DFT results

1. intermetallic RhCuAl₆ (space group Fm3̄m): GGA-PBEsol (remark: doubtful) density of states within about 0.2 eV of the Fermi energy 0.387 states/eV per atom